DFT results

crystal	symmetry	theory	result	observed
MnS	Ibam	r2SCAN meta-GGA	largest atomic magnetic moment 4.26 μB; magnetic polarization J 0.00 T; energetic preference for ferromagnetism over the lowest-lying alternative ordering -162.4 meV per magnetic atom	MnS (α, Fm-3m): ordered moment = 5 μB (for Mn, 4.2 K)
FeRe2N3	P4/mmm	r2SCAN meta-GGA	largest atomic magnetic moment 2.85 μB; magnetic polarization J 0.00 T; spin polarization ratio at the Fermi energy (absolute value) 0.00 %; energetic preference for ferromagnetism over the lowest-lying alternative ordering -117.9 meV per magnetic atom	-